Calculations on the recoil ejection of InF from the surface of surface-fluorinated bixbyite In₂O₃(111), 3.4 bridging F nm⁻² (outward normal kick, whole InF moiety with shared ligands, anchored by 3 In-O, 2 In-F and 2 F-In bonds, In 1.50 Å below the highest atom, 1.78 nm² cell, 0 K) with r2SCAN molecular dynamics (remark: not checked against measurements) yield a kinetic energy left in the outward centre-of-mass motion of InF₃ once free of the surface, estimated for a recoil of 12.94 eV of 0.09 eV and a kinetic energy left in the outward centre-of-mass motion of InF₃ once free of the surface, estimated for a recoil of 14.28 eV of 2.22 eV.